DFT results

| compound | space group | system | method | remark | result |
|---|---|---|---|---|---|
| AgF₆Sn | P1̄ | neutral tin vacancy (V_Sn), 32-site supercell | HSE | - | electronic DOS in a window of about ±0.4 eV centered on the Fermi energy 0.001 states/eV per atom |
| Fe₅Ga | Cmmm | - | r²SCAN | - | magnetization M 2.2 Bohr magnetons per atom |
| CaCuGaLa | F4̄3m | (110) facet, 12.8-Å-thick slab | PET-MAD-S 1.6 (machine-learned potential) | - | surface energy γ 0.7 J/m² |
| As₅Cu₆Sr₂ | I4/mmm | neutral strontium self-interstitial (Srᵢ), 26-site supercell | r²SCAN | - | max. displacement of host atoms 0.299 Å |
| Bi₂BrClO₂ | P4mm | substitutional cadmium on the bismuth site (Cd_Bi) (site 2 of 2), substituted fraction x = 1/8 | r2SCAN+D3(BJ) | - | substitution energy 1.9 eV |
| η-Cu₂OTi₄ | - | substitutional niobium on the copper site (Nb_Cu), substituted fraction x = 1/8 | HSE03 | - | total spin magnetic moment of the cell 7.116 μ_B; largest local spin magnetic moment μ_spin 0.545 μ_B |
| half-Heusler RhSbTh | - | substitutional phosphorus on the antimony site (P_Sb), substituted fraction x = 1/8 | B3PW91 | - | calculated largest gap near E_F 1.544 eV; calculated HOMO-LUMO energy gap ΔE_HL 1.544 eV |
| V2W2B3C | Cm | - | PET-OMAD-S (machine-learned potential) | - | incompressibility 309 GPa |
| trichromium silicide | Pm3̄n | substitutional indium on the chromium site (In_Cr), substituted fraction x = 1/24 | rMS-RPBEl | doubtful: it includes the strain energy of another functional's geometry | substitution energy 3.8 eV |
| As₃Ga₃InP | Pmm2 | neutral gallium vacancy (V_Ga) (next to 4 As), 32-atom simulation cell, with respect to the elemental phases | r2SCAN+D4 | - | E_f 3.9 eV |
| Ni8N | Fm-3m | Fe substituting for Ni (13-fold site), 1 in 32 | r²SCAN | - | substitution energy -0.4 eV |
| AlCu₂Ta | P4mm | neutral aluminum on the tantalum site (Al_Ta), 32-atom simulation cell, with respect to the elemental phases | r²SCAN | - | E_f 0.1 eV |
| AsGaInSb | Pmm2 | neutral arsenic on the gallium site (As_Ga) (site 1 of 3), 24-atom simulation cell, with respect to the elemental phases | N12 | doubtful: it includes the strain energy of another functional's geometry | E_f 1.4 eV |
| V3C | Pnma | (010) surface, 9.8 Å film | r2SCAN+rVV10 | - | surface energy γ 3.6 J/m² |
| MoTa₈ | I4/mmm | - | PET-MAD-S 1.6 (machine-learned potential) | - | formation energy from the elements 0.0 eV/atom |
| GaPdZr₂ | P4/mmm | - | r2SCAN+SOC | - | electronic DOS in a window of about ±0.4 eV centered on the Fermi energy 0.734 states/eV per atom |
| Ag₃Al | C2/m | (100) facet, 10.0-Å-thick slab | GGA-PBEsol | - | electron work function 4.4 eV |
| BrCl₃W | C2/m | substitutional iodine on the chlorine site (I_Cl) (2-fold site), 2.78% I doping | r²SCAN | - | calculated HOMO-LUMO energy gap ΔE_HL 0.312 eV |
| Ru₃Si₂Zn | P4/mmm | (110) facet, 8.2-Å-thick slab | r²SCAN | - | ⟨d_NN⟩ 2.470 Å; extent of the slab's atomic coordinates along the surface normal 6.277 Å; minimum atomic pair distance r_min 2.414 Å |
| GeMn₃Nb₂ | R3̄m | neutral germanium on the niobium site (Ge_Nb), 24-site supercell | HSEsol | doubtful | total spin magnetic moment of the cell 31.71 μ_B |
| Sc2Co2Si | C2/m | neutral Sc vacancy, 35-atom cell | N12 | - | electronic DOS in a window of about ±0.4 eV centered on the Fermi energy 0.942 states/eV per atom |
| GaInNNi₆ | F4̄3m | - | r²SCAN | - | volume per atom 11 A^3/atom |
| AuCl₄K₅ | C2/m | (010) facet, 4.4-Å-thick slab | r2SCAN+rVV10 | - | E_vac − E_CBM 1.1 eV |
| FePdPt₄ | P4/mmm | - | DFT-LDA | - | magnetization M 0.5 Bohr magnetons per atom |